Ta at the coincidence interface of Cu(111) with two sheets of graphene, one solute atom per 0.66 nm², matched at 12:13 surface cells, rotated by 16.1°, graphene strained by -1.5% and -1.5% | rev-vdW-DF2 (remark: the same calculation in r2SCAN missed its lab check; an idealized interface, with no sites tried inside the graphene) | Rice–Wang ΔW_sep per solute atom (solute on the graphene fracture surface, < 0 if embrittling): 5.45 eV
Cl substituting for Si at the coincidence interface of B20 CoSi(001) with TiN(001), interfacial solute density of one atom per 0.77 nm², 4:9 surface cells in coincidence at 0°, TiN side strained by -2.4% and -2.4% | DFT (PBEsol) (remark: the same calculation in r2SCAN missed its lab check; an idealized interface, with no sites tried inside the TiN; the interface was relaxed in a higher electronic state) | effect of solute on work of separation, per solute atom, Rice-Wang (positive = cohesion-enhancing, negative = embrittling), CoSi-side fracture surface carrying the solute: -1.69 eV
Co at the Ir(111)/β-Si3N4(0001) coincidence interface, interfacial solute density of one atom per 1.60 nm², 25:3 surface cells in coincidence at 30°, Si3N4 side strained by 3.2% and 3.2% | r2SCAN meta-GGA (remark: this method missed its lab check; an idealized interface, with no sites tried inside the Si3N4; the fracture surfaces are metastable; includes a transfer of charge that parted faces wouldn't have) | effect of solute on work of separation, per solute atom, Rice-Wang (positive = cohesion-enhancing, negative = embrittling), Si3N4-side fracture surface carrying the solute: 0.88 eV | ΔW_sep/A, solute on the Si3N4 fracture surface: 0.09 J m-2
Be solute at the Σ9(114)[1-10] STGB in bcc Mo, 0.84 nm² per solute atom | r2SCAN meta-GGA (remark: only its sign was checked against measurements) | effect of solute on work of separation, per solute atom, Rice-Wang (positive = cohesion-enhancing, negative = embrittling), without solute rearrangement to other surface sites: -0.24 eV | change in work of separation per unit area (solute left in its as-cleaved position): -0.05 J m-2